DFT results

formula, symmetry, system, method, remark, result
ordered SrTe0.25S0.75, "Pm-3m, No. 221", -, r2SCAN meta-GGA, -, E_form -2.27 eV atom⁻¹
GdScCu2O2Te2, "P4mm, No. 99", -, DFT (PBEsol), -, "mass per unit volume 7.385 g/cm3; average nearest-neighbor distance 2.389 Å; cell length a 3.869 Å; unit-cell parameter c 9.260 Å; ⟨dNN⟩ (Gd site, 4-fold coordination) 2.270 Å"
double perovskite Ba2ScTaO6, "Fm-3m, No. 225", -, DFT-LDA, -, volume per atom 13.5 Å^3/atom
CaScCu2Al2, "P-3m1, No. 164", -, r2SCAN meta-GGA, -, N(E) within ~0.2 eV of EF 0.436 states/eV per atom; Drude plasma energy ħω_p averaged over directions 4.355 eV; in-plane Drude plasma frequency 4.643 eV; intraband plasma frequency ωp (E ∥ c) 3.712 eV; orientation-averaged ρλ product 15.90 10⁻¹⁶ Ω m²; basal-plane ρλ 14.23 10⁻¹⁶ Ω m²
Ca2InIO6, R3, -, DFT (PBEsol), -, polycrystalline shear modulus in the Voigt-Reuss-Hill approximation 29.95 GPa; aggregate Young's modulus Y (VRH) 79.57 GPa; C11 133.5 GPa; C12 68.11 GPa; C13 54.30 GPa
CuAl2-type Fe2B, -, -, DFT (PBEsol), -, lowest zone-center optical phonon frequency (negative if imaginary) 165.9 cm-1
Rb2CdF2I2, "I4/mmm, No. 139", (001) in-plane biaxial strain of -1.5%, HSE06 hybrid DFT, -, calculated VBM–CBM gap 3.61 eV
In3Ga4As7, "R3m, No. 160", -, DFT-LDA, doubtful: it includes the strain energy of another functional's geometry, E_form -0.23 eV atom⁻¹
Ba4Hf3TiO12, "Amm2, No. 38", -, MACE-MPA-0 (machine-learned potential), -, volume per atom 14.6 Å^3/atom
Cs2MgBr4, "I4/mmm, No. 139", -, r2SCAN+D3(BJ)-ATM, -, electron band mass 0.38 m₀
ScVF6, "Fm-3m, No. 225", -, HSE06 hybrid DFT, -, net magnetic moment μ 0.25 Bohr magnetons per atom
VRuPdAu, Pmmm, -, DFT (PBEsol), -, E_form -0.05 eV atom⁻¹
YScSe2, P4/mmm, -, PET-OMat-S (machine-learned potential), -, volume per atom 22.5 Å^3/atom
ZrTaSnS6, "P3m1, No. 156", -, r2SCAN meta-GGA, -, N(E) within ~0.2 eV of EF 0.273 states/eV per atom
GaAl2Sb3, "C222_1, No. 20", -, GW (G0W0 from r2SCAN), -, calculated VBM–CBM gap 1.62 eV
BeZnS2, "Pmn2_1, No. 31", -, SevenNet-l3i5+D3(BJ) (machine-learned potential), -, incompressibility 85 GPa
Sc4PSe3, "Pm-3m, No. 221", (111) in-plane biaxial strain of -2%, DFT (PBEsol), -, E(ε) − E(0) 6.946 meV per atom; mean in-plane stress (negative in compression) -2.938 GPa
InSbSeTe2, "C2/m, No. 12", +2% [010] uniaxial strain, r2SCAN+D3(BJ), doubtful: the gap is so narrow that the bands may be crossed or inverted, calculated minimum direct energy gap 0.206 eV
Sr2CaMgZn2N4, "Amm2, No. 38", -, GLLB-SC, -, electron band mass 0.34 m₀
In2GaAsPSb, "Cm, No. 8", -, HISS, -, calculated minimum direct energy gap 0.884 eV; hole eff. mass (directional harmonic avg.) 0.137 m₀
BaCa3MgTe5, Cm, -, DFT (PBEsol), -, lowest zone-center optical phonon frequency (negative if imaginary) 47.23 cm-1; mean clamped-ion dielectric constant 7.200; directionally averaged long-wavelength refractive index 2.683
AlB3N3Sb, R3m, -, MACE-MPA-0 (machine-learned potential), -, E_form -0.18 eV atom⁻¹
Al5PAsSb3, "Imm2, No. 44", under an applied pressure of 2 GPa, r2SCAN meta-GGA, without LO-TO splitting, highest-frequency Γ mode without LO–TO splitting 406 cm-1
Li2ZnGeTe4, "I-42m, No. 121", -, TASK, -, electron band mass 0.30 m₀